1. bulk AlAs (F-43m) in which 3.12% of the arsenic sites are occupied by sulfur (impurity density 6.8×10²⁰ cm⁻³), periodically repeated neutral dopants, lattice constants fixed at the undoped r2SCAN values, no SOC: TASK on r2SCAN geometries (remark: not checked against measurements) electron–dopant coupling strength (RMS matrix element × cell volume, Δk = 1.11 Å⁻¹, 0.00 eV from the CB edge) 32 eV Å³
2. bulk InAs (F-43m) in which 3.12% of the arsenic sites are occupied by phosphorus (impurity density 5.6×10²⁰ cm⁻³), periodic impurity array (q = 0), undoped r2SCAN+rVV10 latt. params., w/o SOC: HSE06 on r2SCAN geometries (remark: not checked against measurements) electron–dopant coupling strength (RMS matrix element × cell volume, Δk = 0.90 Å⁻¹, 1.27 eV from the CB edge) 17 eV Å³
3. InGaZnO₄ in the R3m structure with 11.1% Ta occupancy of the Zn positions (dopant density 1.4×10²¹ cm⁻³), periodically doped crystal, Ga and Zn segregated by layer, neutral dopants in a Cs configuration, cell held at the pristine r2SCAN size and shape, no spin-orbit interaction: LAK on r2SCAN geometries (remark: not checked against measurements; another form is close in energy, and other methods may prefer it) electron–dopant coupling strength (RMS matrix element × cell volume, Δk = 0.73 Å⁻¹, 1.51 eV from the CB edge) 20 eV Å³
4. 3C-SiC (F-43m) with O on 6.25% of the Si sites (3.0×10²¹ cm⁻³), periodic array of neutral dopants, at the undoped r2SCAN lattice, site symmetry mm2, no spin-orbit coupling: LAK on r2SCAN geometries (remark: not checked against measurements) electron–dopant coupling strength (RMS matrix element × cell volume, Δk = 1.44 Å⁻¹, 0.00 eV from the CB edge) 29 eV Å³
5. InGaZnO₄ in the R3m structure with 11.1% Ce occupancy of the In positions (dopant density 1.4×10²¹ cm⁻³), periodically doped crystal, Ga and Zn segregated by layer, neutral dopants, cell held at the pristine r2SCAN size and shape, no spin-orbit interaction: HSE06 on r2SCAN geometries (remark: not checked against measurements) electron–dopant coupling strength (RMS matrix element × cell volume, Δk = 0.73 Å⁻¹, 1.51 eV from the CB edge) 30 eV Å³